VRh2Cu [Ama2] by PBEsol (remark: without LO-TO splitting) => highest-frequency Γ mode without LO–TO splitting 281 1/cm